Computed values

1. chalcopyrite CGSe(110) slab, 6.0 Å thick film: HSE06 hybrid DFT calculated minimum direct band gap 1.940 eV [expt.: bulk CuGaSe2 (I-42d): band gap = 1.69 eV (single crystal, listed with 7.7 K photoluminescence data)]
2. NaScHgCd (P4mm, no. 99): GGA-PBEsol ΔE_f -0.24 eV/atom